Computed values

[rev-vdW-DF2] cyclo[C(CHC)CCCHCH](ads) on Ru(10-15): shortest adsorbate-to-substrate C–Ru bond distance = 2.02 Å, max. C-C bond length (adsorbate) = 1.49 Å